Calculated properties

When CoPt2Ni2 (11-20) in R3m (9.2-Å-thick slab) is calculated with DFT (PBEsol), the mean distance to the nearest neighbour is 2.423 Å, the distance between the film's outermost nuclei is 8.016 Å and the shortest distance between two atoms is 2.317 Å. When Zr2GaN (11-20) in R3m (8.1-Å-thick slab) is calculated with DFT (r2SCAN), the mean distance to the nearest neighbour is 2.268 Å, the distance between the film's outermost nuclei is 6.459 Å and the shortest distance between two atoms is 2.110 Å. We ran DFT (r2SCAN) on In5PAs4 (110) in I4/mmm (11.2-Å-thick slab) and found that its mean distance to the nearest neighbour is 2.755 Å, its distance between the film's outermost nuclei is 8.669 Å and its shortest distance between two atoms is 2.672 Å. When AgCl (110) in P42/mnm (22.5-Å-thick slab) is calculated with DFT (PBEsol), the mean distance to the nearest neighbour is 2.485 Å, the distance between the film's outermost nuclei is 18.81 Å and the shortest distance between two atoms is 2.364 Å. We ran DFT (r2SCAN) on AuSn (110) in P4/mmm (9.7-Å-thick slab) and found that its mean distance to the nearest neighbour is 2.964 Å, its distance between the film's outermost nuclei is 7.376 Å and its shortest distance between two atoms is 2.960 Å. When the (100) surface of Fe2PtNi in I4/mmm (5.5 Å film) is calculated with DFT (r2SCAN), the mean distance to the nearest neighbour is 2.576 Å, the distance between the film's outermost nuclei is 3.667 Å and the shortest distance between two atoms is 2.549 Å. We ran DFT (r2SCAN) on Rh2In2Sn (100) in P4/mbm (7.1-Å-thick slab) and found that its mean distance to the nearest neighbour is 2.647 Å, its distance between the film's outermost nuclei is 5.646 Å and its shortest distance between two atoms is 2.616 Å. We ran hybrid DFT (HSE06) on Sn2OFBr (110) in Cmme (10.3-Å-thick slab) and found that its mean distance to the nearest neighbour is 2.287 Å, its distance between the film's outermost nuclei is 8.544 Å and its shortest distance between two atoms is 2.070 Å. When W2IrRh (100) in I4/mmm (5.8-Å-thick slab) is calculated with DFT (r2SCAN), the mean distance to the nearest neighbour is 2.686 Å, the distance between the film's outermost nuclei is 3.759 Å and the shortest distance between two atoms is 2.677 Å. We ran hybrid DFT (HSE06) on the (010) surface of Li3AlGa2O6 in Cm (4.6 Å film) and found that its mean distance to the nearest neighbour is 1.761 Å, its distance between the film's outermost nuclei is 3.384 Å and its shortest distance between two atoms is 1.706 Å. We ran DFT (PBEsol) on the (010) surface of Ca2Mn2P2N in C2/m (9.2 Å film) and found that its mean distance to the nearest neighbour is 2.084 Å, its distance between the film's outermost nuclei is 7.491 Å and its shortest distance between two atoms is 1.722 Å. We ran DFT (PBEsol) on a (110) film of Sc2FePt (≈11 Å thick, Fe → Ru substitution at the outermost Fe sites) and found that its mean distance to the nearest neighbour is 2.682 Å, its height between the outermost atoms is 9.101 Å and its distance from a replaced site to the nearest atom of the rest of the film is 2.595 Å. We ran DFT (r2SCAN) on the (100) surface of Sn5Se5S in C2/m (6.1 Å film) and found that its mean distance to the nearest neighbour is 2.727 Å, its distance between the film's outermost nuclei is 3.822 Å and its shortest distance between two atoms is 2.672 Å. We ran DFT (r2SCAN) on La5In3 (101) in I4/mcm (11.0-Å-thick slab) and found that its mean distance to the nearest neighbour is 3.266 Å, its distance between the film's outermost nuclei is 9.559 Å and its shortest distance between two atoms is 3.038 Å. When a (110) film of Ti2WRh (≈9 Å thick, Ti → Hf substitution at the outermost Ti sites) is calculated with DFT (PBEsol), the mean distance to the nearest neighbour is 2.638 Å, the height between the outermost atoms is 6.939 Å and the distance from a replaced site to the nearest atom of the rest of the film is 2.688 Å. When a (001) film of PbCl2 (≈9 Å thick, Cl → Br substitution at the outermost Cl sites) is calculated with rev-vdW-DF2, the mean distance to the nearest neighbour is 2.873 Å, the height between the outermost atoms is 8.283 Å and the distance from a replaced site to the nearest atom of the rest of the film is 3.031 Å. We ran DFT (PBEsol) on the (010) surface of Sr2GdO4 in Pbam (10.0 Å film) and found that its mean distance to the nearest neighbour is 2.275 Å, its distance between the film's outermost nuclei is 8.725 Å and its shortest distance between two atoms is 2.154 Å. When the (100) surface of Zn3SSeTe in Imm2 (10.1 Å film) is calculated with hybrid DFT (HSE06), the mean distance to the nearest neighbour is 2.410 Å, the distance between the film's outermost nuclei is 8.844 Å and the shortest distance between two atoms is 2.292 Å. When the (10-10) surface of Sr2Pt3Zn6 in P-62m (20.0 Å film) is calculated with DFT (r2SCAN), the mean distance to the nearest neighbour is 2.647 Å, the distance between the film's outermost nuclei is 18.14 Å and the shortest distance between two atoms is 2.454 Å. When Nb3MoCN2 (100) in Immm (4.4-Å-thick slab) is calculated with DFT (r2SCAN), the mean distance to the nearest neighbour is 2.141 Å, the distance between the film's outermost nuclei is 2.696 Å and the shortest distance between two atoms is 2.102 Å. When the (110) surface of Ir4Rh in I4/m (12.8 Å film) is calculated with DFT (r2SCAN), the mean distance to the nearest neighbour is 2.639 Å, the distance between the film's outermost nuclei is 11.64 Å and the shortest distance between two atoms is 2.572 Å. When Ca2SnTe3 (11-20) in P-3m1 (11.1-Å-thick slab) is calculated with hybrid DFT (HSE06), the mean distance to the nearest neighbour is 3.075 Å, the distance between the film's outermost nuclei is 9.146 Å and the shortest distance between two atoms is 2.969 Å. When fergusonite TbTaO4 (010) (5.5-Å-thick slab) is calculated with DFT (PBEsol), the mean distance to the nearest neighbour is 1.911 Å, the distance between the film's outermost nuclei is 4.655 Å and the shortest distance between two atoms is 1.846 Å. When a sheet of IrSF in P3m1 (1 layer) is calculated with r2SCAN+D3(BJ), the mean distance to the nearest neighbour is 2.247 Å, the height between the outermost atoms is 2.318 Å and the lattice constant a is 3.342 Å. We ran DFT (r2SCAN) on LaIr2In2 (100) in I4/mmm (4.3-Å-thick slab) and found that its mean distance to the nearest neighbour is 2.664 Å, its distance between the film's outermost nuclei is 2.476 Å and its shortest distance between two atoms is 2.451 Å. We ran DFT (r2SCAN) on SrPdAgAs2 (100) in P4/nmm (6.6-Å-thick slab) and found that its mean distance to the nearest neighbour is 2.679 Å, its distance between the film's outermost nuclei is 4.991 Å and its shortest distance between two atoms is 2.437 Å. We ran DFT (PBEsol) on MgAu8Al2 (001) in C2/m (12.4-Å-thick slab) and found that its mean distance to the nearest neighbour is 2.653 Å, its distance between the film's outermost nuclei is 11.41 Å and its shortest distance between two atoms is 2.583 Å. We ran hybrid DFT (HSE06) on MgZn2N2 (10-11) in P-3m1 (7.7-Å-thick slab) and found that its mean distance to the nearest neighbour is 2.070 Å, its distance between the film's outermost nuclei is 6.447 Å and its shortest distance between two atoms is 1.994 Å. We ran DFT (r2SCAN) on Mn2Fe4Co (11-20) in R3m (6.1-Å-thick slab) and found that its mean distance to the nearest neighbour is 2.465 Å, its distance between the film's outermost nuclei is 5.634 Å and its shortest distance between two atoms is 2.302 Å. When the (101) surface of Zr4CoAg in P4/mcc (4.1 Å film) is calculated with DFT (r2SCAN), the mean distance to the nearest neighbour is 2.537 Å, the distance between the film's outermost nuclei is 2.751 Å and the shortest distance between two atoms is 2.351 Å. When TiV4Pt5 (110) in P4/mmm (3.8-Å-thick slab) is calculated with DFT (r2SCAN), the mean distance to the nearest neighbour is 2.517 Å, the distance between the film's outermost nuclei is 2.396 Å and the shortest distance between two atoms is 2.411 Å. We ran DFT (r2SCAN) on ZrCoGe (001) in Pnma (10.7-Å-thick slab) and found that its mean distance to the nearest neighbour is 2.474 Å, its distance between the film's outermost nuclei is 9.422 Å and its shortest distance between two atoms is 2.299 Å.